Crystal  Space group  Functional  Remark  Computed band gap [eV]
CaCdI<sub>4</sub>  C2/m  HSE  -  3.32
TbPdBi  F-43m  HSE  4f levels left out  0.32
K<sub>2</sub>MgP<sub>2</sub>S<sub>6</sub>  P2<sub>1</sub>/c  HSE  -  4.17
HfZr<sub>2</sub>Rh<sub>3</sub>  Immm  r²SCAN  -  0.00
Ba<sub>2</sub>La<sub>2</sub>Ge<sub>4</sub>O<sub>13</sub>  C2/c  HSE  -  5.62
EuGdAuTe<sub>3</sub>  P2<sub>1</sub>/m  HSE  -  0.39
alpha-cobalt(II) pyrophosphate  -  HSE  -  4.66
Sr2AlGeAs  P21/m  HSE  -  0.58
KTi2H2F11  P-1  HSE  -  6.83
RbFe<sub>2</sub>Se<sub>3</sub>  Cmcm  HSE  -  1.99
LaOSe  I4/mmm  HSE  -  0.00
Li<sub>6</sub>CrF<sub>12</sub>  R-3  r²SCAN  -  0.69
BaTiGeO5  C2/c  HSE  -  4.26
MnPd<sub>9</sub>Ag<sub>2</sub>  P4/mmm  r²SCAN  -  0.00
ScIn<sub>3</sub>S<sub>6</sub>  R3  GW (G0W0@r2SCAN)  -  2.40
Rb<sub>6</sub>Mn<sub>2</sub>CrCl<sub>12</sub>  I4/mmm  HSE  -  0.74
Li<sub>6</sub>NiCo(CO<sub>3</sub>)<sub>2</sub>(PO<sub>4</sub>)<sub>2</sub>  Pm  HSE  -  4.89
C<sub>6</sub>H<sub>10</sub>Cl<sub>2</sub>N<sub>2</sub>  C2/c  HSE  -  5.33
C<sub>11</sub>H<sub>17</sub>N<sub>3</sub>O<sub>3</sub>  Pc  HSE  -  4.22
ammonium lithium monofluorophosphate (NH<sub>4</sub>LiPO<sub>3</sub>F)  P2<sub>1</sub>/c  HSE  -  7.40
TcC3O3Cl  I-43m  HSE  -  4.24
PbMn<sub>2</sub>SnO<sub>8</sub>  Cmmm  HSE  -  1.83
Hf2TiNi2Pd2P4  Pm  r²SCAN  -  0.00
NaCuTiTeSe2  P21/m  HSE  -  0.00